DFT results

## Os3Pa2Si (R-3m, #166)
r²SCAN results
ε2^inter(3 eV): 22
ε2^inter(5 eV): 12

## Pd6GaAl5 (Immm)
r²SCAN results
mean Bader atomic volume of palladium: 20.9 Å3
mean Bader atomic volume of gallium: 12.3 Å3
mean Bader atomic volume of aluminum: 6.6 Å3

## CsHIn (R-3m, #166)
HSE06 results
calculated fundamental gap including spin–orbit effects: 0.11 eV
calculated smallest same-k valence-to-conduction gap with SOC: 0.19 eV

## AsC2V4Zn (P-6m2, #187)
r²SCAN results
remark: metallic, and in good metals electrons carry most of the heat
ratio of bulk to shear moduli (K/G): 1.52
longitudinal acoustic velocity: 7.28 km/s
transverse acoustic velocity: 4.32 km/s
mean acoustic wave velocity: 4.78 km/s
θD: 624 K
amorphous limit of the lattice thermal conductivity: 1.7 W/(m·K)

## Bi4InPd15 (P4/mmm, #123)
r²SCAN results
E_f: -0.3 eV per atom

## KO4RbRu (P21/m, #11)
r²SCAN results
mean atomic volume: 20 Å^3/atom

## CuPdTi2 (P4/mmm, #123)
r²SCAN results
total magnetic moment per atom: 0.0 μ_B/atom

## BiCoSn4 (C2/c, #15)
r²SCAN results
Co 3d PDOS at EF (states/eV/Co atom): 0.91
Sn 5s PDOS at EF (states/eV/Sn atom): 0.081
Sn 5p PDOS at EF (states/eV/Sn atom): 0.35
Bi 6s PDOS at EF (states/eV/Bi atom): 0.045
Bi 6p PDOS at EF (states/eV/Bi atom): 0.52

## EuNpO4 (R-3m, #166)
r2SCAN+U results
Fermi-level density of states: 0.21 per eV per atom

## MgMnO12V5 (P1, #1)
r2SCAN+U results
Mn 3d orbital occupancy per atom: 5.1
manganese 3d band centre (filled states only, valence band top at zero): -3.61 eV
V 3d orbital occupancy per atom: 3.0
vanadium 3d band centre (filled states only, valence band top at zero): -4.35 eV
O 2p orbital occupancy per atom: 4.9
oxygen 2p band centre (filled states only, valence band top at zero): -4.80 eV

## Hf2O12P2Se (Cc, #9)
r²SCAN results
hole effective mass along c: 2.6 m_0
effective mass of holes in the b direction: 19 m_0

## ponomarevite (Cl10Cu4K4O)
r2SCAN+U results
E_f: -1.4 eV per atom

## La2AgZn4Ge3 (P-4m2)
r²SCAN results
Re εr at 633 nm wavelength: 4.5
ε2 at 633 nm: 25

## AlBa2PPd6 (R-3m, #166)
r²SCAN results
volume-normalized absorption cross section of a small nanosphere in water (400–700 nm): 18 μm²/μm³
volume-normalized absorption cross section of a small nanosphere in water (700–1350 nm): 5.0 μm²/μm³

## Cu4O5Pt (P2/m, #10)
r2SCAN+U results
E_f: -0.8 eV per atom

## CuMgO12P3Ti (R3c, #161)
r²SCAN results
maximum spin moment within an atomic sphere: 1.08 Bohr magnetons
mean spin splitting ⟨ΔEs⟩ of the filled bands (topmost 1 eV): 0.009 eV
mean spin-splitting energy over the first 1 eV of the unoccupied bands: 0.003 eV
E(best non-AM order) − E(best AM order): 12 meV per magnetic atom

## IrLa4NSe2 (P2/m, #10)
r2SCAN+rVV10 results
bare intraband plasma frequency ħω_p: 2.23 eV
unscreened plasma energy (minimum over polarisation directions): 1.93 eV
lowest volume plasmon energy Ep: 10.89 eV
solar absorptance αs (opaque): 67 %
VLT (10 nm film): 59 %
spectral extent of optical hyperbolicity: 0.00 eV

## HKO5Si2 (C2/m, #12)
HSE06 results
calculated band gap: 6.6 eV

## CaCuSn (P-6m2, #187)
r²SCAN results
mean net atomic charge of Ca from Bader analysis: 1.38 e
mean net atomic charge of Cu from Bader analysis: -0.51 e
mean net atomic charge of Sn from Bader analysis: -0.87 e

## Ca2ScNi9 (R-3m)
r²SCAN results
worst-axis ρ0λ: 19.0 ×10⁻¹⁶ Ω m²
charge-current spin polarization Pj: 8 %

## RuSeTe (P21/c, #14)
r²SCAN results
energy above hull (E_hull): 22 meV per atom
cohesion energy: 4.14 eV per atom
D_calc: 8.21 g/cm³
formation enthalpy with spin-orbit coupling: -0.433 eV per atom

## Al6CoRh5 (Immm, #71)
r²SCAN results
Fermi-level density of states: 0.27 per eV per atom

## C6H5NO4S (P21/c)
r2SCAN+rVV10 results
energy above hull (E_hull): 391 meV per atom
cohesion energy: 4.84 eV per atom
D_calc: 1.76 g/cm³

## AuIn2Li8 (R-3m, #166)
r²SCAN results
calculated fundamental gap including spin–orbit effects: 0.00 eV

## Be2GeLa2O7 (P-421m, #113)
r²SCAN results
bulk modulus B0: 152 GPa

## CrLi3N3Sr (R-3, #148)
r²SCAN results
shortest Cr–N distance: 1.76 Å
shortest Li–N distance: 2.07 Å
shortest Sr–N distance: 2.63 Å

## AuS4Zr2 (Fd-3m, #227)
r²SCAN results
reflectance at 450 nm: 39 %
reflectance at 550 nm: 38 %
reflectance at 633 nm: 36 %
reflectance at 650 nm: 35 %

## FeO3Sr (C2/m, #12)
r2SCAN+U results
E_f: -2.2 eV per atom

## Ag2BaF6Pd (C2/m, #12)
r²SCAN results
valence-band separation Ev1 − Ev2: 0.43 eV

## SrMn3O(PO4)3 (P21/m)
r2SCAN+U results
me*[010]: 0.57 m_0
electron effective mass along [100]: 26 m_0

## BrI3PdRb2 (Amm2, #38)
r2SCAN+rVV10 results
electron DOS effective mass: 1.0 m_0
NC (300 K): 2.6e+19 cm^-3
energy of the next conduction band above the lowest one: 3.80 eV
mh: 1.6 m_0
density-of-states mass md* for holes: 2.6 m_0
Nv at 300 K: 1e+20 cm^-3

## kieserite-type MgSeO4·H2O
r²SCAN results
bulk modulus B0: 51 GPa